compound	space group	case	experiment	method	result
Ta3NbS8	Imm2, no. 44	-	-	PBE+D3(BJ)	a-axis lattice constant 3.297 Å; unit cell dimension b 23.37 Å; c-axis lattice parameter 5.723 Å; density 6.722 g/cm3; nearest-neighbor distance averaged over all atoms 2.462 Å
shandite Co3InSnS2	-	-	a = 5.32 Å (rhombohedral)	DFT (PBE)	a-axis lattice constant 5.304 Å; c-axis lattice parameter 13.63 Å; density 7.120 g/cm3; nearest-neighbor distance averaged over all atoms 2.317 Å; shortest bond length from S to its first coordination sphere 2.166 Å; longest S–neighbour distance in the first coordination sphere 2.166 Å
V2TaNbO8	Immm, no. 71	FM state	-	DFT (PBE)	a-axis lattice constant 6.041 Å; unit cell dimension b 6.619 Å; c-axis lattice parameter 6.733 Å; density 6.214 g/cm3; nearest-neighbor distance averaged over all atoms 2.000 Å
B31 MnP	-	+1.5% [010] uniaxial strain	MnP (oP8, Pnma): a = 5.91 Å (on the paper's own axes); unstrained MnP (Pnma): density 5.776 g/cm³ (X-ray)	DFT (PBE)	a-axis lattice constant 5.174 Å; unit cell dimension b 3.202 Å; c-axis lattice parameter 5.818 Å; density 5.921 g/cm3; nearest-neighbor distance averaged over all atoms 2.261 Å; shortest bond length from P to its first coordination sphere 2.261 Å